First-principles data

* orthorhombic MnFePtNi in #47, -2.4% biaxial strain parallel to (001), zero out-of-plane strain: GGA-PBEsol net magnetic moment μ 0.00 μB/atom
* orthorhombic Ba4La2Co6O13 in #69: r²SCAN net magnetic moment μ 0.00 μB/atom
* hexagonal Co4SiO7 in #173: PBE+U net magnetic moment μ 0.75 μB/atom
* tetragonal iron diantimonide in #140, under uniaxial strain of +1% in the [001] direction: r²SCAN net magnetic moment μ 0.00 μB/atom
* monoclinic WTiV2O8 in #10: TPSS net magnetic moment μ 0.28 μB/atom
* monoclinic Ca2Mn2Bi6O13 in #6: r²SCAN net magnetic moment μ 0.00 μB/atom
* tetragonal FeGa2Te4 in #111, (001) biaxial strain, ε = +1%: LDA net magnetic moment μ 0.00 μB/atom
* cubic BaSrHfRuO6 in #216: GGA-PBE net magnetic moment μ 0.20 μB/atom